crystal  system  theory  remark  result
peroxy linkage formed by self-trapped holes (charge state +2) in an amorphous oxide of In and Ga in the atomic ratio 3:1  on atoms no more than a few Å from an O site at the VB top that originally had one Ga–O bond of 1.82 Å and In–O bonds of 2.06 and 2.10 Å  HSE06  a learned potential made the glass; not checked against measurements, and a related check on crystals missed; a single hole may be bound too weakly; one site in one model; includes a lasting rearrangement of the glass  effective Hubbard correlation energy U of the defect -0.90 eV
a Si dangling bond (backed by three O) near the interface of nitrided SiO2 on Si(001)  5.9 Å into the amorphous SiO2 from interface 1  HISS  one site in one model; the same calculation in HSE06 missed its lab check  disproportionation energy U_eff for 2 D^q → D^(q+1) + D^(q−1), q = 0 1.86 eV
interstitial H near the a-Al$_{2}$O$_{3}$/a-InGaZn$_{4}$O$_{7}$ interface  3.9 Å inside a-Al$_{2}$O$_{3}$ from interface 1, coordinated by 1 O (q = +1) or 2 Al (q = -1)  HISS  one site in one model; the same calculation in HSE06 missed its lab check  disproportionation energy U_eff for 2 D^q → D^(q+1) + D^(q−1), q = 0 -4.03 eV
interstitial H near the SiO$_{2}$/Si$_{0.75}$Ge$_{0.25}$(110) interface, with the Si$_{0.75}$Ge$_{0.25}$ strained to Si  0.1 Å into the Si$_{0.75}$Ge$_{0.25}$ from interface 2, 2 Si neighbours at charge +1, 1 Si at charge -1  TASK  one site in one model; its depth differs with its charge; the same calculation in HSE06 missed its lab check  disproportionation energy U_eff for 2 D^q → D^(q+1) + D^(q−1), q = 0 -0.39 eV
N on O's site in amorphous In-Ga-Zn oxide (In:Ga:Zn = 2:1:1)  at an O site originally bonded to Zn at 1.99 Å, Zn at 2.02 Å, In at 2.15 Å, In at 2.17 Å  HSE06  a learned potential made the glass; not checked against measurements, and a related check on crystals missed; a single hole may be bound too weakly; one site in one model  effective Hubbard correlation energy U of the defect 0.48 eV
N-vacancy defect near the interface of pseudomorphically strained Al$_{0.25}$Ga$_{0.75}$N on GaN(0001)  in GaN, 1.6 Å from interface 1 (GaN (0001), Ga face, against Al$_{0.25}$Ga$_{0.75}$N), 4 Ga neighbours  r2SCAN  one site in one model; the same calculation in HSE06 missed its lab check  disproportionation energy U_eff for 2 D^q → D^(q+1) + D^(q−1), q = +2 -0.03 eV; disproportionation energy U_eff for 2 D^q → D^(q+1) + D^(q−1), q = +1 2.53 eV; disproportionation energy U_eff for 2 D^q → D^(q+1) + D^(q−1), q = 0 0.16 eV
peroxy linkage formed by self-trapped holes (charge state +2) in an amorphous oxide of In and Ga in the atomic ratio 1:2  localized within a few Å of an O site at the valence band maximum, originally coordinated by three Ga at 1.84, 1.87 and 1.89 Å  HISS  a learned potential made the glass; not checked against measurements, and a related check on crystals missed; a single hole may be bound too weakly; one site in one model  effective Hubbard correlation energy U of the defect -1.29 eV
interstitial O in non-crystalline In-Zn oxide of metal ratio In:Zn = 1:1  at a site where it rests at charge 0 as a peroxide ion, with O bonded to Zn at 2.04 Å, In at 2.19 Å, In at 2.21 Å, and O bonded to Zn at 2.16 Å, In at 2.23 Å  r2SCAN  a learned potential made the glass; not checked against measurements, and a related check on crystals missed; a single hole may be bound too weakly; one site in one model; in a larger cell the conduction band may take its electrons  effective Hubbard correlation energy U of the defect 0.22 eV
interstitial O in non-crystalline In-Ga oxide of metal ratio In:Ga = 2:1  at a site where it rests at charge 0 as a peroxide ion, with O bonded to In at 2.18 Å, In at 2.23 Å, In at 2.26 Å, and O bonded to In at 2.17 Å, In at 2.43 Å, In at 2.56 Å  HISS  a learned potential made the glass; not checked against measurements, and a related check on crystals missed; a single hole may be bound too weakly; one site in one model  effective Hubbard correlation energy U of the defect -1.12 eV
interstitial H near the a-Hf$_{0.5}$Zr$_{0.5}$O$_{2}$/a-SiO$_{2}$ interface  0.1 Å inside a-Hf$_{0.5}$Zr$_{0.5}$O$_{2}$ from interface 1, coordinated by 1 O (q = +1) or 1 Hf (q = -1)  TASK  one site in one model; includes a wider rearrangement of the stack; not converged with the cell's size; its depth differs with its charge; the same calculation in HSE06 missed its lab check  disproportionation energy U_eff for 2 D^q → D^(q+1) + D^(q−1), q = 0 -3.50 eV
an O vacancy near the interface of nitrided SiO2 on the polar faces of 4H-SiC  3.9 Å into the amorphous SiO2 from interface 1, the Si face, (0001), of 4H-SiC against nitrided SiO2, at a site bonded to 2 Si  r2SCAN  one site in one model; the same calculation in HSE06 missed its lab check  disproportionation energy U_eff for 2 D^q → D^(q+1) + D^(q−1), q = 0 3.38 eV
V_O near the a-HfO$_{2}$/a-InGaZnO$_{4}$ interface  1.4 Å from interface 1 in a-InGaZnO$_{4}$, coordinated by 1 Ga and 2 Zn  TASK  one site in one model; includes a wider rearrangement of the stack; the carrier is trapped on other atoms nearby; not converged with the cell's size; a lower structure may be missing; the same calculation in HSE06 missed its lab check  disproportionation energy U_eff for 2 D^q → D^(q+1) + D^(q−1), q = +1 -0.84 eV
N on O's site in amorphous InGaZnO4 of low density (5.24 g/cm³)  mean over sites  HISS  a learned potential made the glass; not checked against measurements, and a related check on crystals missed; a single hole may be bound too weakly  effective Hubbard correlation energy U of the defect 0.85 eV
V_O near the a-HfO$_{2}$/a-InGa$_{3}$Zn$_{2}$O$_{8}$ interface  3.0 Å from interface 2 in a-HfO$_{2}$, coordinated by 3 Hf  TASK  one site in one model; not converged with the cell's size; a lower structure may be missing; the same calculation in HSE06 missed its lab check  disproportionation energy U_eff for 2 D^q → D^(q+1) + D^(q−1), q = +1 -0.27 eV
V_O near the a-Al$_{2}$O$_{3}$/a-In$_{3}$GaZn$_{2}$O$_{8}$ interface  5.2 Å from interface 1 in a-Al$_{2}$O$_{3}$, coordinated by 4 Al  HISS  one site in one model; a nearby site is lower; a lower state of another sort isn't counted; a lower structure may be missing; the same calculation in HSE06 missed its lab check  disproportionation energy U_eff for 2 D^q → D^(q+1) + D^(q−1), q = +1 -0.77 eV
one N atom replacing one O atom in amorphous In-Zn oxide (In:Zn atomic ratio 2:1)  O site originally coordinated by two Zn at 2.07 and 2.10 Å and two In at 2.17 and 2.32 Å  HSE06 (relaxed in HSE06)  a learned potential made the glass; not checked against measurements, and a related check on crystals missed; one site in one model  effective Hubbard correlation energy U of the defect -0.03 eV
O vacancy near the interface of orthorhombic Hf$_{0.5}$Zr$_{0.5}$O$_{2}$(100) on amorphous Al$_{2}$O$_{3}$  0.0 Å deep in the a-Al$_{2}$O$_{3}$ layer measured from interface 1, bonded to 2 Al, 1 Hf and 1 Zr  r2SCAN  one site in one model; a lower structure may be missing; the same calculation in HSE06 missed its lab check  disproportionation energy U_eff for 2 D^q → D^(q+1) + D^(q−1), q = +1 0.33 eV
interstitial O near the a-Al$_{2}$O$_{3}$/a-InGa$_{3}$Zn$_{2}$O$_{8}$ interface  within amorphous Al$_{2}$O$_{3}$, 2.9 Å off interface 2, attached to 4 Al in charge state q = +2, to 3 Al in charge state q = -2  HISS  one site in one model; the same calculation in HSE06 missed its lab check  disproportionation energy U_eff for 2 D^q → D^(q+1) + D^(q−1), q = 0 1.77 eV; disproportionation energy U_eff for 2 D^q → D^(q+1) + D^(q−1), q = -1 -0.46 eV
self-trapped holes (a peroxide at charge +2) in amorphous In2O3  on atoms within a few Å of an O site at the top of the valence band, originally bonded to In at 2.06 Å, In at 2.12 Å, In at 2.35 Å  DD-PBE0  a learned potential made the glass; not checked against measurements, and a related check on crystals missed; a single hole may be bound too weakly; one site in one model  effective Hubbard correlation energy U of the defect -0.98 eV
oxygen interstitial (O_i) in a-In-Ga-Zn-O with In:Ga:Zn = 1:1:2  at a site where it rests at charge 0 as a peroxide ion, with O bonded to Ga at 2.13 Å, Zn at 2.16 Å, In at 2.22 Å, and O bonded to Ga at 1.91 Å, Zn at 2.10 Å, Zn at 2.11 Å  DD-PBE0  a learned potential made the glass; not checked against measurements, and a related check on crystals missed; a single hole may be bound too weakly; one site in one model; includes a lasting rearrangement of the glass  effective Hubbard correlation energy U of the defect -0.57 eV
V_O near the a-Al$_{2}$O$_{3}$/a-InGaZnO$_{4}$ interface  0.4 Å from interface 2 in a-Al$_{2}$O$_{3}$, coordinated by 2 Al and 2 In  r2SCAN  one site in one model; includes a wider rearrangement of the stack; not converged with the cell's size; an unsure charge correction; a lower structure may be missing; the same calculation in HSE06 missed its lab check  disproportionation energy U_eff for 2 D^q → D^(q+1) + D^(q−1), q = +1 -1.34 eV
interstitial H near the a-Al$_{2}$O$_{3}$/a-SiO$_{2}$ interface  3.5 Å inside a-SiO$_{2}$ from interface 2, coordinated by 1 O (q = +1) or 2 Al (q = -1)  HISS  one site in one model; not converged with the cell's size; its depth differs with its charge; the same calculation in HSE06 missed its lab check  disproportionation energy U_eff for 2 D^q → D^(q+1) + D^(q−1), q = 0 -2.75 eV
N_O in amorphous In-Ga-Zn-O (In:Ga:Zn = 5:1:6)  on a threefold-coordinated O site with Zn (1.90, 1.93 Å) and In (2.09 Å) neighbors in the pristine host  HSE06 (relaxed in HSE06)  a learned potential made the glass; not checked against measurements, and a related check on crystals missed; one site in one model  effective Hubbard correlation energy U of the defect 0.26 eV
interstitial H atom near the interface of a GeO$_{2}$ layer on Ge(001)  6.3 Å from interface 1 into the Ge, q = +1: bonded to 2 Ge, q = -1: bonded to 1 Ge  TASK  one site in one model; its depth differs with its charge; the same calculation in HSE06 missed its lab check  disproportionation energy U_eff for 2 D^q → D^(q+1) + D^(q−1), q = 0 -0.48 eV
nitrogen vacancy near the Si$_{3}$N$_{4}$/Si(001) interface  0.2 Å from interface 2 in a-Si$_{3}$N$_{4}$, coordinated by 3 Si  r2SCAN  one site in one model; a nearby site is lower; a lower state of another sort isn't counted; the same calculation in HSE06 missed its lab check  disproportionation energy U_eff for 2 D^q → D^(q+1) + D^(q−1), q = +2 -0.10 eV; disproportionation energy U_eff for 2 D^q → D^(q+1) + D^(q−1), q = +1 0.62 eV; disproportionation energy U_eff for 2 D^q → D^(q+1) + D^(q−1), q = 0 0.15 eV
one N atom replacing one O atom in amorphous In-Zn oxide (In:Zn atomic ratio 1:2)  on the site of a host O formerly bound to In (2.11 Å), In (2.13 Å), In (2.26 Å) and In (2.32 Å)  HSE06  a learned potential made the glass; not checked against measurements, and a related check on crystals missed; a single hole may be bound too weakly; one site in one model; includes a lasting rearrangement of the glass  effective Hubbard correlation energy U of the defect -1.25 eV
interstitial O in amorphous In-Ga oxide (In:Ga = 1:1)  at a site where it rests at charge 0 as a peroxide ion, with O bonded to Ga at 1.95 Å, and O bonded to Ga at 1.92 Å, Ga at 1.96 Å  HSE06 (relaxed in HSE06)  a learned potential made the glass; not checked against measurements, and a related check on crystals missed; one site in one model  effective Hubbard correlation energy U of the defect -0.21 eV
interstitial H near the interface of amorphous SiO2 on amorphous InGaZnO4 (model 2)  1.5 Å into the amorphous SiO2 from interface 1, bonded to 1 O at charge +1, bonded to 1 O at charge -1  HISS  one site in one model; includes a wider rearrangement of the stack; the H stays a proton, with its electrons on the stack's own atoms; its depth differs with its charge; the same calculation in HSE06 missed its lab check  disproportionation energy U_eff for 2 D^q → D^(q+1) + D^(q−1), q = 0 -1.61 eV
oxygen interstitial (O_i) in a-In-Ga-Zn-O with In:Ga:Zn = 2:3:1  site with a peroxide configuration at q = 0, O–Ga and O–In bonds of 1.89 and 2.37 Å on one O and 1.94 and 2.20 Å on the other, respectively  HISS  a learned potential made the glass; not checked against measurements, and a related check on crystals missed; a single hole may be bound too weakly; one site in one model  effective Hubbard correlation energy U of the defect -0.90 eV
interstitial H atom close to the interface between Al$_{2}$O$_{3}$ and 4H-SiC(0001)  4.8 Å into the 4H-SiC from interface 2, the C face, (000-1), of 4H-SiC against Al2O3, bonded to 1 C + 1 Si at charge +1, bonded to 3 Si at charge -1  TASK  one site in one model; the same calculation in HSE06 missed its lab check  disproportionation energy U_eff for 2 D^q → D^(q+1) + D^(q−1), q = 0 -1.46 eV
interstitial H near the a-HfO$_{2}$/a-SiO$_{2}$ interface  0.4 Å inside a-SiO$_{2}$ from interface 2, coordinated by 1 O (q = +1) or 1 Si (q = -1)  HSE06  one site in one model; the H stays a proton, with its electrons on the stack's own atoms; not converged with the cell's size; its depth differs with its charge; this method missed its lab check  disproportionation energy U_eff for 2 D^q → D^(q+1) + D^(q−1), q = 0 -2.80 eV
near-interface V_O in a HfO$_{2}$/SiO$_{2}$/Si(110) heterostructure  4.8 Å deep in amorphous HfO$_{2}$ from its first interface with SiO$_{2}$, interface 2, site bonded to 3 Hf  HISS  one site in one model; not converged with the cell's size; a lower structure may be missing; the same calculation in HSE06 missed its lab check  disproportionation energy U_eff for 2 D^q → D^(q+1) + D^(q−1), q = +1 0.42 eV